DFT results

Q: What does GAM give for Ru4FeMnTa2 (I4/mmm)?
A: The formation energy from the elements is -0.3 eV/atom.

Task: estimate the DFT (LDA) result for Bi3PS2 (Immm).
Answer: formation energy from the elements -0.1 eV/atom

Q: What does vdW-DF3-opt2 give for Zr3S3Se2Te (P3m1)?
A: The formation energy from the elements is -1.5 eV/atom.

Q: What does WC give for Cu3RbSSe (P3m1)?
A: The formation energy from the elements is -0.4 eV/atom.

Task: estimate the DFT (LDA) result for Al2Ga2Cd3ZnCa2 (C2) (remark: doubtful: it includes the strain energy of another functional's geometry).
Answer: formation energy from the elements -0.3 eV/atom

Task: estimate the PET-OMAD-S (machine-learned potential) result for CuYSrS3 (Cmcm).
Answer: formation energy from the elements -1.8 eV/atom

Task: estimate the DFT-PBEsol result for GaZn2PN4 (I-4).
Answer: formation energy from the elements -0.6 eV/atom

Q: What does optB88-vdW give for Ga2Zn2CaBa (P-3m1) (remark: doubtful: it includes the strain energy of another functional's geometry)?
A: The formation energy from the elements is -0.5 eV/atom.

Task: estimate the PET-OMat-S (machine-learned potential) result for Ti6Ru2CoNiCu2 (I4mm).
Answer: formation energy from the elements -0.4 eV/atom

Task: estimate the DFT-PBEsol result for Co4NiNb (F-43m).
Answer: formation energy from the elements -0.1 eV/atom

Task: estimate the DFT-PBEsol result for In7P6As (R3m).
Answer: formation energy from the elements -0.2 eV/atom

Q: What does DFT-r2SCAN give for AlRbC2O6 (R-3)?
A: The formation energy from the elements is -2.1 eV/atom.